Relaxed structures from a DFT study of Mo on Ta's site at the 1/2⟨111⟩ 71° mixed dislocation in Ta (Im-3m)

They can include metastable forms and reference structures, such as a clean host or a free molecule. Learned potentials proposed many of the starting structures, and made any amorphous part.

The defect in the dipole's cell (MoTa413), relaxed in PBEsol with the first 225 atoms held:
414
Lattice="30.8487 0 -0.4737 1.2608 27.9065 0.4453 0 0 8.5265" pbc="T T T"
Ta 30.353 10.195 -0.191
Ta 22.396 5.496 -0.124
Ta 30.56 5.538 -0.113
Ta 26.447 7.771 -0.126
Ta 18.468 7.927 -0.065
Ta 22.48 10.155 -0.084
Ta 14.782 10.532 0.032
Ta 14.874 15.332 0.028
Ta 7.152 10.682 0.148
Ta 10.999 13.112 0.087
Ta 7.092 15.407 0.147
Ta 3.541 8.005 0.234
Ta 10.897 8.396 0.165
Ta 3.28 12.8 0.208
Ta 4.018 3.467 0.433
Ta 8.194 5.916 0.442
Ta 8.321 1.388 0.553
Ta 12.544 3.618 0.685
Ta 25.112 5.465 0.83
Ta 16.938 5.655 0.817
Ta 29.119 7.811 0.797
Ta 25.105 10.104 0.831
Ta 21.11 7.844 0.857
Ta 17.312 10.373 0.935
Ta 13.34 8.198 1.018
Ta 13.573 13.009 0.996
Ta 13.613 17.757 0.997
Ta 9.647 20.142 1.04
Ta 5.534 22.376 1.026
Ta 9.606 24.735 1.019
Ta 5.402 26.893 0.951
Ta 6.077 8.172 1.098
Ta 9.707 10.812 1.052
Ta 5.829 12.969 1.112
Ta 9.69 15.467 1.05
Ta 5.74 17.719 1.105
Ta 13.751 26.983 1.077
Ta 2.086 10.318 1.183
Ta 2.459 5.63 1.303
Ta 2.677 1.157 1.415
Ta 6.875 3.611 1.431
Ta 11.108 1.388 1.567
Ta 15.388 3.482 1.689
Ta 11.217 5.923 1.664
Ta 27.736 10.117 1.745
Ta 27.831 5.48 1.782
Ta 19.676 5.563 1.765
Ta 23.771 7.785 1.788
Ta 19.88 10.25 1.843
Ta 15.867 8.04 1.885
Ta 8.526 8.387 1.937
Ta 16.119 12.861 1.906
Ta 8.203 26.988 1.936
Ta 12.26 10.707 1.957
Ta 8.401 13.1 2.016
Ta 12.291 15.434 1.957
Ta 8.356 17.796 2.011
Ta 12.322 20.127 1.968
Ta 8.263 22.433 1.974
Ta 12.353 24.729 1.994
Ta 4.626 10.489 2.079
Ta 0.728 12.636 2.148
Ta 4.515 15.278 2.082
Ta 0.925 7.888 2.187
Ta 1.184 3.33 2.306
Ta 5.258 5.752 2.266
Ta 5.515 1.293 2.397
Ta 9.711 3.66 2.478
Ta 13.907 1.295 2.568
Ta 22.396 5.496 2.718
Ta 30.56 5.538 2.73
Ta 14.147 5.773 2.69
Ta 26.447 7.771 2.716
Ta 30.353 10.195 2.651
Ta 18.468 7.927 2.778
Ta 22.48 10.155 2.758
Ta 14.782 10.532 2.874
Ta 10.998 13.112 2.929
Ta 14.874 15.332 2.871
Ta 10.988 17.809 2.925
Ta 10.982 22.448 2.926
Ta 6.848 24.683 2.892
Ta 10.978 27.022 2.926
Ta 10.897 8.396 3.007
Ta 7.152 10.682 2.99
Ta 7.092 15.407 2.989
Ta 6.974 20.103 2.959
Ta 3.541 8.005 3.076
Ta 3.28 12.8 3.051
Ta 4.018 3.467 3.275
Ta 8.194 5.916 3.284
Ta 8.321 1.388 3.396
Ta 12.544 3.618 3.527
Ta 29.119 7.81 3.639
Ta 25.112 5.465 3.672
Ta 16.938 5.655 3.659
Ta 21.11 7.844 3.699
Ta 25.105 10.104 3.673
Ta 17.312 10.373 3.777
Ta 13.573 13.009 3.838
Ta 13.613 17.757 3.839
Ta 5.402 26.893 3.793
Ta 6.078 8.172 3.94
Ta 13.341 8.199 3.86
Ta 9.707 10.812 3.894
Ta 9.69 15.466 3.893
Ta 5.74 17.719 3.947
Ta 9.647 20.142 3.882
Ta 5.534 22.376 3.869
Ta 9.606 24.735 3.861
Ta 13.751 26.983 3.919
Ta 2.086 10.318 4.026
Ta 5.829 12.969 3.954
Ta 2.459 5.63 4.145
Ta 2.677 1.157 4.257
Ta 6.875 3.611 4.273
Ta 11.108 1.388 4.409
Ta 15.388 3.482 4.531
Ta 11.216 5.923 4.506
Ta 27.831 5.48 4.624
Ta 19.676 5.563 4.607
Ta 23.771 7.785 4.63
Ta 27.736 10.117 4.587
Ta 15.867 8.04 4.727
Ta 19.88 10.25 4.685
Ta 16.119 12.861 4.748
Ta 8.527 8.387 4.779
Ta 12.26 10.707 4.799
Ta 12.291 15.434 4.799
Ta 12.322 20.127 4.81
Ta 8.263 22.433 4.816
Ta 12.353 24.729 4.836
Ta 8.203 26.988 4.778
Ta 4.626 10.489 4.921
Ta 8.401 13.1 4.858
Ta 4.515 15.278 4.924
Ta 8.356 17.796 4.853
Ta 0.925 7.888 5.029
Ta 0.728 12.636 4.99
Ta 1.184 3.33 5.148
Ta 5.258 5.752 5.108
Ta 5.515 1.293 5.239
Ta 9.711 3.66 5.32
Ta 13.907 1.295 5.41
Ta 14.147 5.773 5.532
Ta 30.353 10.195 5.493
Ta 22.396 5.496 5.561
Ta 30.56 5.538 5.572
Ta 26.447 7.771 5.558
Ta 18.468 7.927 5.62
Ta 22.48 10.155 5.601
Ta 14.782 10.532 5.716
Ta 14.874 15.332 5.713
Ta 6.848 24.683 5.734
Ta 10.897 8.396 5.849
Ta 7.152 10.682 5.833
Ta 10.999 13.113 5.771
Ta 7.092 15.407 5.831
Ta 10.988 17.809 5.767
Ta 6.974 20.103 5.801
Ta 10.982 22.448 5.768
Ta 10.978 27.022 5.768
Ta 3.541 8.005 5.918
Ta 3.28 12.8 5.893
Ta 4.018 3.467 6.117
Ta 8.194 5.916 6.127
Ta 8.321 1.388 6.238
Ta 12.544 3.618 6.369
Ta 25.112 5.465 6.514
Ta 16.938 5.655 6.501
Ta 21.11 7.843 6.541
Ta 29.119 7.811 6.482
Ta 25.105 10.104 6.515
Ta 17.312 10.373 6.619
Ta 5.402 26.893 6.635
Ta 13.341 8.198 6.702
Ta 9.707 10.812 6.736
Ta 13.573 13.009 6.68
Ta 9.69 15.467 6.735
Ta 13.613 17.757 6.681
Ta 9.647 20.142 6.724
Ta 5.534 22.376 6.711
Ta 9.606 24.735 6.703
Ta 6.077 8.172 6.782
Ta 5.829 12.969 6.796
Ta 5.74 17.719 6.789
Ta 13.751 26.983 6.761
Ta 2.086 10.318 6.868
Ta 2.459 5.63 6.987
Ta 2.677 1.157 7.099
Ta 6.875 3.611 7.115
Ta 11.108 1.388 7.251
Ta 11.217 5.923 7.347
Ta 15.388 3.482 7.373
Ta 19.676 5.563 7.45
Ta 27.736 10.117 7.43
Ta 27.831 5.48 7.467
Ta 23.771 7.785 7.473
Ta 19.88 10.25 7.527
Ta 15.867 8.04 7.57
Ta 8.527 8.387 7.621
Ta 12.26 10.707 7.641
Ta 16.119 12.861 7.591
Ta 12.291 15.434 7.642
Ta 8.203 26.988 7.62
Ta 8.401 13.1 7.7
Ta 8.356 17.796 7.695
Ta 12.322 20.127 7.653
Ta 8.263 22.433 7.659
Ta 12.353 24.729 7.678
Ta 4.626 10.49 7.763
Ta 0.728 12.636 7.832
Ta 4.515 15.278 7.767
Ta 0.925 7.888 7.871
Ta 1.184 3.33 7.99
Ta 5.258 5.752 7.95
Ta 5.515 1.293 8.081
Ta 9.712 3.66 8.162
Ta 13.907 1.295 8.252
Ta 14.147 5.772 8.374
Ta 10.988 17.809 8.61
Ta 6.974 20.103 8.643
Ta 10.982 22.448 8.611
Ta 6.848 24.683 8.577
Ta 10.978 27.022 8.611
Ta 22.343 0.925 -0.169
Ta 18.21 3.347 -0.181
Ta 30.263 14.94 -0.195
Ta 26.487 3.175 -0.106
Ta 26.4 12.45 -0.134
Ta 22.524 14.915 -0.079
Ta 30.689 1.017 -0.038
Ta 18.662 12.714 -0.026
Ta 19.148 22.256 0.096
Ta 23.555 24.256 0.187
Ta 19.358 26.753 0.198
Ta 27.841 21.987 0.443
Ta 27.767 26.516 0.352
Ta 16.731 1.161 0.709
Ta 25.115 0.885 0.825
Ta 20.988 3.244 0.789
Ta 28.998 12.506 0.769
Ta 25.093 14.81 0.833
Ta 28.945 17.222 0.772
Ta 25.215 19.534 0.765
Ta 29.245 3.228 0.864
Ta 21.22 12.584 0.886
Ta 17.436 15.199 0.941
Ta 21.32 17.391 0.886
Ta 17.628 19.983 0.98
Ta 13.697 22.415 1.038
Ta 1.216 24.44 0.953
Ta 21.921 22.147 1.071
Ta 17.879 24.565 1.09
Ta 1.964 15.112 1.18
Ta 1.71 19.907 1.158
Ta 22.189 26.61 1.174
Ta 26.38 24.254 1.271
Ta 30.569 26.613 1.357
Ta 30.82 22.155 1.486
Ta 19.553 1.027 1.686
Ta 27.688 14.814 1.746
Ta 31.472 17.419 1.68
Ta 27.89 0.923 1.819
Ta 23.741 3.182 1.76
Ta 23.802 12.483 1.801
Ta 23.84 17.223 1.807
Ta 27.581 19.52 1.819
Ta 19.979 15.055 1.851
Ta 16.216 17.66 1.914
Ta 20.232 19.874 1.877
Ta 4.056 24.582 1.924
Ta 4.321 20.027 2.045
Ta 24.848 22.001 2.041
Ta 16.415 22.347 1.991
Ta 20.694 24.436 2.059
Ta 16.54 26.885 2.063
Ta 24.982 26.523 2.177
Ta 29.208 24.294 2.318
Ta 30.263 14.94 2.647
Ta 22.344 0.932 2.672
Ta 26.488 3.177 2.736
Ta 18.211 3.347 2.661
Ta 26.4 12.449 2.709
Ta 26.387 17.111 2.721
Ta 22.769 19.728 2.743
Ta 30.027 19.731 2.668
Ta 30.69 1.018 2.805
Ta 18.662 12.715 2.816
Ta 22.524 14.912 2.763
Ta 18.786 17.54 2.823
Ta 2.563 26.754 2.813
Ta 14.985 20.066 2.9
Ta 2.781 22.284 2.926
Ta 19.152 22.257 2.941
Ta 3.16 17.594 3.049
Ta 23.542 24.291 3.045
Ta 15.104 24.667 2.964
Ta 19.358 26.754 3.039
Ta 27.768 26.521 3.199
Ta 27.866 21.993 3.29
Ta 16.729 1.163 3.55
Ta 20.988 3.245 3.632
Ta 28.998 12.506 3.612
Ta 28.945 17.222 3.613
Ta 25.211 19.554 3.616
Ta 25.116 0.89 3.669
Ta 29.245 3.228 3.707
Ta 21.22 12.582 3.728
Ta 25.093 14.81 3.677
Ta 21.32 17.389 3.729
Ta 17.435 15.2 3.783
Ta 17.628 19.983 3.822
Ta 1.217 24.441 3.793
Ta 21.942 22.145 3.909
Ta 13.698 22.415 3.88
Ta 17.878 24.566 3.933
Ta 1.964 15.112 4.023
Ta 1.708 19.908 4
Ta 22.184 26.622 4.017
Ta 26.368 24.248 4.111
Ta 30.57 26.614 4.201
Ta 30.82 22.155 4.325
Ta 19.549 1.031 4.527
Ta 31.472 17.419 4.523
Ta 23.742 3.183 4.603
Ta 23.801 12.484 4.644
Ta 27.687 14.816 4.588
Ta 23.841 17.225 4.647
Ta 27.887 0.92 4.66
Ta 19.979 15.053 4.693
Ta 27.583 19.517 4.661
Ta 20.234 19.876 4.719
Ta 16.217 17.661 4.756
Ta 16.417 22.346 4.833
Ta 4.056 24.583 4.766
Ta 4.32 20.027 4.887
Ta 20.69 24.437 4.898
Ta 16.54 26.886 4.906
Ta 24.836 22.026 4.965
Ta 24.987 26.526 5.019
Ta 29.203 24.293 5.159
Ta 22.344 0.928 5.515
Ta 18.21 3.348 5.503
Ta 30.262 14.939 5.489
Ta 30.024 19.735 5.511
Ta 30.687 1.016 5.647
Ta 26.488 3.176 5.579
Ta 26.4 12.449 5.551
Ta 22.524 14.916 5.606
Ta 26.384 17.12 5.564
Ta 22.767 19.724 5.591
Ta 18.662 12.715 5.658
Ta 18.789 17.541 5.665
Ta 14.985 20.066 5.741
Ta 2.563 26.754 5.656
Ta 2.781 22.285 5.768
Ta 19.156 22.257 5.783
Ta 15.104 24.667 5.806
Ta 3.161 17.594 5.89
Ta 23.513 24.322 5.879
Ta 19.357 26.755 5.882
Ta 27.76 26.509 6.045
Ta 27.883 21.986 6.132
Ta 16.729 1.163 6.393
Ta 25.116 0.886 6.51
Ta 20.989 3.243 6.474
Ta 29.245 3.228 6.549
Ta 28.998 12.506 6.453
Ta 25.093 14.81 6.518
Ta 28.945 17.22 6.453
Ta 25.215 19.572 6.475
Ta 21.221 12.584 6.57
Ta 17.436 15.2 6.625
Ta 21.321 17.389 6.573
Ta 1.215 24.441 6.637
Ta 17.63 19.984 6.665
Ta 21.956 22.148 6.749
Ta 13.697 22.415 6.722
Ta 1.709 19.908 6.842
Ta 17.879 24.566 6.774
Ta 1.964 15.113 6.865
Ta 22.18 26.622 6.865
Ta 26.33 24.201 6.956
Ta 30.567 26.611 7.042
Ta 30.822 22.154 7.17
Ta 19.55 1.027 7.372
Ta 23.741 3.181 7.445
Ta 27.687 14.816 7.43
Ta 31.473 17.42 7.365
Ta 27.887 0.918 7.501
Ta 23.802 12.483 7.486
Ta 19.979 15.055 7.536
Ta 23.843 17.232 7.491
Ta 27.598 19.507 7.498
Ta 16.216 17.66 7.598
Ta 20.237 19.877 7.561
Ta 4.055 24.582 7.608
Ta 4.32 20.027 7.729
Ta 16.416 22.347 7.675
Ta 20.695 24.432 7.742
Ta 16.539 26.886 7.747
Mo 24.789 22.025 7.755
Ta 24.984 26.515 7.861
Ta 29.2 24.287 8.003
Ta 26.389 17.11 8.403
Ta 22.773 19.741 8.437
Ta 30.029 19.734 8.356
Ta 18.787 17.541 8.507
Ta 2.563 26.754 8.498
Ta 14.985 20.066 8.584
Ta 2.781 22.284 8.611
Ta 15.105 24.667 8.649
Ta 3.161 17.594 8.733

The defect in the dipole's cell (MoTa413), relaxed in PBEsol with the first 231 atoms held:
414
Lattice="30.8487 0 -0.4737 1.2608 27.9065 0.4453 0 0 8.5265" pbc="T T T"
Ta 14.874 15.332 0.028
Ta 7.152 10.682 0.148
Ta 10.999 13.112 0.087
Ta 7.092 15.407 0.147
Ta 19.155 22.257 0.098
Ta 10.897 8.396 0.165
Ta 3.28 12.8 0.208
Ta 23.549 24.294 0.231
Ta 4.018 3.467 0.433
Ta 8.194 5.916 0.442
Ta 27.9 21.998 0.473
Ta 8.321 1.388 0.553
Ta 12.544 3.618 0.685
Ta 25.194 19.517 0.75
Ta 13.573 13.009 0.996
Ta 13.613 17.757 0.997
Ta 17.624 19.985 0.979
Ta 9.647 20.142 1.04
Ta 5.534 22.376 1.026
Ta 13.698 22.417 1.038
Ta 1.227 24.447 0.955
Ta 9.606 24.735 1.019
Ta 5.402 26.893 0.951
Ta 6.077 8.172 1.098
Ta 9.707 10.812 1.052
Ta 5.829 12.969 1.112
Ta 9.69 15.467 1.05
Ta 5.74 17.719 1.105
Ta 21.946 22.139 1.067
Ta 17.883 24.565 1.094
Ta 13.751 26.983 1.077
Ta 1.963 15.114 1.179
Ta 1.703 19.909 1.154
Ta 26.382 24.253 1.28
Ta 2.677 1.157 1.415
Ta 6.875 3.611 1.431
Ta 30.835 22.162 1.491
Ta 11.108 1.388 1.567
Ta 11.217 5.923 1.664
Ta 31.465 17.425 1.678
Ta 27.564 19.526 1.82
Ta 8.526 8.387 1.937
Ta 16.213 17.662 1.913
Ta 20.225 19.872 1.871
Ta 4.061 24.584 1.924
Ta 8.203 26.988 1.936
Ta 12.26 10.707 1.957
Ta 8.401 13.1 2.016
Ta 12.291 15.434 1.957
Ta 8.356 17.796 2.011
Ta 4.319 20.026 2.043
Ta 12.322 20.127 1.968
Ta 16.417 22.349 1.992
Ta 8.263 22.433 1.974
Ta 12.353 24.729 1.994
Ta 4.626 10.489 2.079
Ta 4.515 15.278 2.082
Ta 24.877 21.99 2.094
Ta 20.705 24.43 2.068
Ta 16.543 26.885 2.065
Ta 5.258 5.752 2.266
Ta 29.218 24.302 2.327
Ta 5.515 1.293 2.397
Ta 9.711 3.66 2.478
Ta 13.907 1.295 2.568
Ta 22.75 19.713 2.738
Ta 30.013 19.743 2.659
Ta 2.568 26.757 2.815
Ta 10.998 13.112 2.929
Ta 14.874 15.332 2.871
Ta 10.988 17.809 2.925
Ta 14.983 20.069 2.899
Ta 2.786 22.284 2.927
Ta 19.155 22.257 2.94
Ta 10.982 22.448 2.926
Ta 6.848 24.683 2.892
Ta 10.978 27.022 2.926
Ta 10.897 8.396 3.007
Ta 7.152 10.682 2.99
Ta 7.092 15.407 2.989
Ta 3.157 17.596 3.046
Ta 6.974 20.103 2.959
Ta 15.106 24.668 2.965
Ta 3.28 12.8 3.051
Ta 23.549 24.294 3.073
Ta 4.018 3.467 3.275
Ta 8.194 5.916 3.284
Ta 27.9 21.998 3.315
Ta 8.321 1.388 3.396
Ta 12.544 3.618 3.527
Ta 25.193 19.517 3.592
Ta 13.573 13.009 3.838
Ta 13.613 17.757 3.839
Ta 17.624 19.985 3.821
Ta 1.227 24.447 3.798
Ta 5.402 26.893 3.793
Ta 6.078 8.172 3.94
Ta 9.707 10.812 3.894
Ta 9.69 15.466 3.893
Ta 5.74 17.719 3.947
Ta 9.647 20.142 3.882
Ta 21.946 22.139 3.909
Ta 5.534 22.376 3.869
Ta 13.698 22.417 3.88
Ta 17.883 24.565 3.937
Ta 9.606 24.735 3.861
Ta 13.751 26.983 3.919
Ta 5.829 12.969 3.954
Ta 1.963 15.114 4.021
Ta 1.703 19.909 3.996
Ta 26.382 24.253 4.122
Ta 2.677 1.157 4.257
Ta 6.875 3.611 4.273
Ta 30.835 22.162 4.333
Ta 11.108 1.388 4.409
Ta 11.216 5.923 4.506
Ta 31.465 17.425 4.52
Ta 27.564 19.526 4.662
Ta 20.225 19.872 4.714
Ta 8.527 8.387 4.779
Ta 12.26 10.707 4.799
Ta 12.291 15.434 4.799
Ta 16.213 17.662 4.755
Ta 12.322 20.127 4.81
Ta 16.417 22.349 4.834
Ta 8.263 22.433 4.816
Ta 4.061 24.584 4.767
Ta 12.353 24.729 4.836
Ta 8.203 26.988 4.778
Ta 4.626 10.489 4.921
Ta 8.401 13.1 4.858
Ta 4.515 15.278 4.924
Ta 8.356 17.796 4.853
Ta 4.319 20.026 4.885
Ta 24.877 21.99 4.937
Ta 20.705 24.43 4.911
Ta 16.543 26.885 4.907
Ta 5.258 5.752 5.108
Ta 5.515 1.293 5.239
Ta 29.218 24.302 5.169
Ta 9.711 3.66 5.32
Ta 13.907 1.295 5.41
Ta 30.013 19.743 5.501
Ta 22.75 19.713 5.581
Ta 14.874 15.332 5.713
Ta 14.984 20.069 5.741
Ta 6.848 24.683 5.734
Ta 2.568 26.757 5.657
Ta 10.897 8.396 5.849
Ta 7.152 10.682 5.833
Ta 10.999 13.113 5.771
Ta 7.092 15.407 5.831
Ta 10.988 17.809 5.767
Ta 6.974 20.103 5.801
Ta 2.786 22.284 5.769
Ta 19.155 22.257 5.782
Ta 10.982 22.448 5.768
Ta 15.106 24.668 5.807
Ta 10.978 27.022 5.768
Ta 3.28 12.8 5.893
Ta 3.157 17.596 5.889
Ta 23.549 24.295 5.915
Ta 4.018 3.467 6.117
Ta 8.194 5.916 6.127
Ta 8.321 1.388 6.238
Ta 27.899 21.998 6.158
Ta 12.544 3.618 6.369
Ta 25.194 19.517 6.434
Ta 1.227 24.447 6.64
Ta 5.402 26.893 6.635
Ta 9.707 10.812 6.736
Ta 13.573 13.009 6.68
Ta 9.69 15.467 6.735
Ta 13.613 17.757 6.681
Ta 17.624 19.985 6.663
Ta 9.647 20.142 6.724
Ta 5.534 22.376 6.711
Ta 13.698 22.417 6.722
Ta 9.606 24.735 6.703
Ta 6.077 8.172 6.782
Ta 5.829 12.969 6.796
Ta 5.74 17.719 6.789
Ta 1.703 19.909 6.838
Ta 21.946 22.139 6.751
Ta 17.883 24.565 6.779
Ta 13.751 26.983 6.761
Ta 1.963 15.114 6.864
Ta 26.382 24.253 6.964
Ta 2.677 1.157 7.099
Ta 6.875 3.611 7.115
Ta 30.835 22.162 7.175
Ta 11.108 1.388 7.251
Ta 11.217 5.923 7.347
Ta 31.465 17.425 7.362
Ta 27.564 19.526 7.504
Ta 8.527 8.387 7.621
Ta 12.26 10.707 7.641
Ta 12.291 15.434 7.642
Ta 16.213 17.662 7.598
Ta 20.225 19.872 7.555
Ta 4.061 24.584 7.609
Ta 8.203 26.988 7.62
Ta 8.401 13.1 7.7
Ta 8.356 17.796 7.695
Ta 4.319 20.026 7.727
Ta 12.322 20.127 7.653
Ta 16.417 22.349 7.676
Ta 8.263 22.433 7.659
Ta 12.353 24.729 7.678
Ta 16.543 26.885 7.75
Ta 4.626 10.49 7.763
Ta 4.515 15.278 7.767
Ta 24.877 21.99 7.778
Ta 20.705 24.43 7.752
Ta 5.258 5.752 7.95
Ta 29.218 24.303 8.01
Ta 5.515 1.293 8.081
Ta 9.712 3.66 8.162
Ta 13.907 1.295 8.252
Ta 30.014 19.743 8.343
Ta 22.751 19.713 8.422
Ta 2.568 26.757 8.5
Ta 10.988 17.809 8.61
Ta 6.974 20.103 8.643
Ta 14.983 20.069 8.584
Ta 2.786 22.284 8.612
Ta 10.982 22.448 8.611
Ta 6.848 24.683 8.577
Ta 15.106 24.668 8.65
Ta 10.978 27.022 8.611
Ta 3.157 17.596 8.731
Ta 22.342 0.931 -0.165
Ta 18.211 3.348 -0.181
Ta 30.352 10.195 -0.193
Ta 30.263 14.944 -0.198
Ta 26.485 3.181 -0.101
Ta 22.401 5.505 -0.133
Ta 30.558 5.54 -0.115
Ta 26.437 7.773 -0.135
Ta 18.471 7.928 -0.059
Ta 22.484 10.149 -0.094
Ta 26.401 12.445 -0.133
Ta 22.519 14.902 -0.084
Ta 30.691 1.021 -0.036
Ta 14.781 10.532 0.033
Ta 18.66 12.712 -0.028
Ta 3.539 8.005 0.232
Ta 19.364 26.752 0.203
Ta 27.772 26.526 0.362
Ta 16.731 1.161 0.71
Ta 25.115 0.892 0.833
Ta 20.989 3.247 0.787
Ta 25.107 5.473 0.84
Ta 16.939 5.657 0.819
Ta 29.115 7.812 0.793
Ta 25.1 10.097 0.841
Ta 29 12.506 0.769
Ta 25.093 14.799 0.829
Ta 28.939 17.229 0.767
Ta 29.244 3.232 0.866
Ta 21.119 7.845 0.866
Ta 17.313 10.374 0.937
Ta 21.22 12.576 0.882
Ta 17.432 15.199 0.94
Ta 21.311 17.379 0.882
Ta 13.342 8.199 1.02
Ta 2.086 10.319 1.183
Ta 22.186 26.617 1.189
Ta 2.458 5.63 1.302
Ta 30.577 26.622 1.361
Ta 19.55 1.028 1.688
Ta 15.391 3.483 1.69
Ta 27.733 10.119 1.743
Ta 27.689 14.81 1.742
Ta 27.888 0.93 1.822
Ta 23.743 3.187 1.761
Ta 27.825 5.479 1.781
Ta 19.678 5.568 1.764
Ta 23.772 7.786 1.827
Ta 19.88 10.245 1.844
Ta 23.805 12.476 1.798
Ta 19.973 15.05 1.848
Ta 23.832 17.203 1.8
Ta 15.872 8.041 1.887
Ta 16.119 12.861 1.908
Ta 0.726 12.635 2.148
Ta 0.925 7.888 2.184
Ta 24.985 26.526 2.19
Ta 1.182 3.331 2.307
Ta 30.262 14.944 2.645
Ta 22.342 0.935 2.679
Ta 26.48 3.189 2.745
Ta 18.215 3.35 2.662
Ta 22.388 5.482 2.7
Ta 30.554 5.541 2.729
Ta 14.149 5.774 2.691
Ta 26.464 7.772 2.698
Ta 22.473 10.174 2.74
Ta 30.349 10.192 2.65
Ta 26.398 12.437 2.713
Ta 26.385 17.099 2.705
Ta 30.689 1.023 2.806
Ta 18.481 7.928 2.785
Ta 18.662 12.71 2.815
Ta 22.519 14.898 2.759
Ta 18.78 17.538 2.82
Ta 14.783 10.532 2.875
Ta 19.364 26.752 3.046
Ta 3.539 8.005 3.075
Ta 27.772 26.527 3.204
Ta 16.733 1.163 3.552
Ta 20.99 3.248 3.636
Ta 29.116 7.812 3.641
Ta 28.996 12.504 3.61
Ta 28.94 17.23 3.609
Ta 25.114 0.897 3.673
Ta 29.241 3.235 3.708
Ta 25.087 5.509 3.689
Ta 16.944 5.659 3.661
Ta 21.163 7.847 3.716
Ta 25.08 10.062 3.689
Ta 21.218 12.58 3.727
Ta 25.093 14.796 3.671
Ta 21.311 17.377 3.724
Ta 17.316 10.37 3.779
Ta 17.433 15.198 3.782
Ta 13.341 8.198 3.861
Ta 2.084 10.319 4.025
Ta 22.187 26.619 4.031
Ta 2.456 5.63 4.144
Ta 30.578 26.622 4.203
Ta 19.553 1.031 4.533
Ta 15.391 3.483 4.531
Ta 23.741 3.196 4.605
Ta 27.818 5.488 4.624
Ta 19.69 5.572 4.607
Mo 23.772 7.79 4.628
Ta 27.726 10.113 4.586
Ta 23.8 12.468 4.641
Ta 27.689 14.811 4.584
Ta 23.832 17.203 4.641
Ta 27.889 0.929 4.664
Ta 15.87 8.042 4.729
Ta 19.89 10.247 4.687
Ta 16.12 12.86 4.749
Ta 19.975 15.048 4.69
Ta 0.922 7.889 5.028
Ta 0.727 12.635 4.99
Ta 24.985 26.527 5.032
Ta 1.182 3.331 5.148
Ta 22.343 0.935 5.521
Ta 18.215 3.352 5.503
Ta 22.425 5.542 5.543
Ta 14.15 5.773 5.533
Ta 26.394 7.776 5.542
Ta 30.348 10.193 5.493
Ta 26.401 12.446 5.547
Ta 30.262 14.942 5.487
Ta 26.384 17.099 5.547
Ta 30.69 1.023 5.648
Ta 26.485 3.181 5.578
Ta 30.554 5.541 5.571
Ta 18.472 7.93 5.618
Ta 22.502 10.116 5.585
Ta 22.52 14.899 5.601
Ta 14.783 10.532 5.717
Ta 18.663 12.711 5.658
Ta 18.78 17.538 5.662
Ta 3.539 8.005 5.917
Ta 19.363 26.751 5.888
Ta 27.771 26.527 6.046
Ta 16.734 1.163 6.394
Ta 25.114 0.896 6.516
Ta 29.24 3.234 6.549
Ta 20.995 3.256 6.469
Ta 25.122 5.45 6.533
Ta 16.943 5.658 6.502
Ta 29.106 7.811 6.474
Ta 25.112 10.122 6.534
Ta 28.996 12.504 6.453
Ta 25.094 14.795 6.512
Ta 28.94 17.23 6.451
Ta 21.093 7.846 6.56
Ta 17.315 10.371 6.62
Ta 21.222 12.571 6.563
Ta 17.433 15.199 6.624
Ta 21.311 17.378 6.566
Ta 13.342 8.199 6.703
Ta 2.085 10.318 6.867
Ta 22.186 26.619 6.873
Ta 2.457 5.631 6.986
Ta 30.577 26.622 7.045
Ta 19.553 1.032 7.374
Ta 23.736 3.187 7.447
Ta 15.39 3.483 7.372
Ta 23.771 7.787 7.432
Ta 27.735 10.113 7.429
Ta 27.691 14.814 7.427
Ta 27.891 0.926 7.508
Ta 27.829 5.484 7.468
Ta 19.682 5.563 7.45
Ta 19.882 10.252 7.53
Ta 23.799 12.477 7.485
Ta 19.974 15.047 7.533
Ta 23.832 17.203 7.483
Ta 15.868 8.041 7.572
Ta 16.121 12.86 7.591
Ta 0.727 12.635 7.831
Ta 0.92 7.889 7.87
Ta 24.985 26.526 7.873
Ta 1.182 3.332 7.989
Ta 14.148 5.773 8.376
Ta 26.385 17.1 8.39
Ta 18.781 17.537 8.505
